DFT results

Q: What does DFT (r2SCAN) give for the (100) surface of LaMgSi (space group Pnma)?
A: The work function is 2.1 eV.

Q: What does PBE (five facets) give for the RhMg (B₂) system at a degree of Mg richness of 0.75?
A: The mean work function is 3.05 eV and the mean surface stress is -0.0738 N/m.

Task: estimate the DFT-PBEsol result for Tl₂U₂O₇ (space group Imma).
Answer: net moment 0.0 μB/atom

Q: What does DFT (r2SCAN) give for Si₃BC₃P (space group P3m1)?
A: The bulk modulus is 208 GPa.

Task: estimate the PBE with harmonic transition-state theory and trapping result for H in Cu containing 1000 ppm Ti at 455 °C.
Answer: log10 of the apparent D in m²/s -8.838 and log10 of the permeability in mol/(m s Pa^½) -12.50

Q: What does r2SCAN+rVV10 give for Pa₃Al (space group I4/mmm)?
A: The net moment is 0.0 μB/atom.

Task: estimate the the learned potential PET-MAD, at its own relaxed structure and not DFT's result for KLi₅O₃ (space group P2/m).
Answer: volume in a learned potential, at its own relaxed structure 10.04 Å³ per atom, formation energy in a learned potential, at its own relaxed structures -1.791 eV per atom and energy above rivals in a learned potential, at its own relaxed structures 71 meV per atom

Task: estimate the r2SCAN+rVV10 result for PbCd2F6 (space group P-31m).
Answer: energy of formation -2.5 eV/atom